Calculated properties

NiNbAs2 (Pnma) by r2SCAN+rVV10 -> calculated density 8.18 g/cm3, energy above the convex hull of competing phases -4 meV/atom, cohesive energy 5.02 eV per atom, electronic density of states at the Fermi level N(EF) 0.37 per eV per atom
ZnMgLi2N2 (R3m) by r²SCAN -> calculated density 3.69 g/cm3, energy above the convex hull of competing phases -3 meV/atom, cohesive energy 3.24 eV per atom
Co5TiSc4 (P4/mmm) by r²SCAN -> calculated density 5.78 g/cm3, energy above the convex hull of competing phases 6 meV/atom, cohesive energy 4.76 eV per atom, electronic density of states at the Fermi level N(EF) 0.35 per eV per atom
Cs2GeBr6 (Fm-3m) by r2SCAN+rVV10 -> calculated density 4.53 g/cm3, cohesive energy 2.92 eV per atom
CaGeTe2 (Pm) by r2SCAN+rVV10 -> calculated density 5.01 g/cm3, energy above the convex hull of competing phases 47 meV/atom, cohesive energy 3.77 eV per atom
β-AlK3F6 by r²SCAN -> calculated density 2.84 g/cm3, energy above the convex hull of competing phases -28 meV/atom, cohesive energy 4.58 eV per atom
SrSiN2 (P21/c) by r²SCAN -> calculated density 4.33 g/cm3, energy above the convex hull of competing phases -90 meV/atom, cohesive energy 5.40 eV per atom
CaSb2Te4 (R-3m) by r2SCAN+rVV10 -> calculated density 5.72 g/cm3, energy above the convex hull of competing phases 39 meV/atom, cohesive energy 3.15 eV per atom
Ir3MnY2 (P63/mmc) by r²SCAN -> calculated density 12.59 g/cm3, energy above the convex hull of competing phases 18 meV/atom, cohesive energy 6.28 eV per atom, electronic density of states at the Fermi level N(EF) 0.65 per eV per atom
wurtzite-derived WZn3N4 by r²SCAN -> calculated density 7.43 g/cm3, energy above the convex hull of competing phases -188 meV/atom, cohesive energy 4.36 eV per atom
AlTa3O9 (P-6c2) by r²SCAN -> calculated density 4.69 g/cm3, energy above the convex hull of competing phases 255 meV/atom, cohesive energy 6.97 eV per atom
Mn2MoB4 (Immm) by r²SCAN -> calculated density 6.92 g/cm3, energy above the convex hull of competing phases 12 meV/atom, cohesive energy 5.71 eV per atom, electronic density of states at the Fermi level N(EF) 0.32 per eV per atom
Heusler ZnCo2Ge by r²SCAN -> calculated density 9.22 g/cm3, energy above the convex hull of competing phases 50 meV/atom, cohesive energy 3.73 eV per atom, electronic density of states at the Fermi level N(EF) 0.34 per eV per atom
Ta2FeB2 (P4/mbm) by r²SCAN -> calculated density 12.97 g/cm3, energy above the convex hull of competing phases -12 meV/atom, cohesive energy 7.28 eV per atom, electronic density of states at the Fermi level N(EF) 0.33 per eV per atom
TaTiGaO6 (P42nm) by r²SCAN -> calculated density 6.81 g/cm3, energy above the convex hull of competing phases 24 meV/atom, cohesive energy 6.49 eV per atom
Ga6Fe6Zr (Immm) by r²SCAN -> calculated density 7.75 g/cm3, energy above the convex hull of competing phases -27 meV/atom, cohesive energy 4.17 eV per atom, electronic density of states at the Fermi level N(EF) 0.37 per eV per atom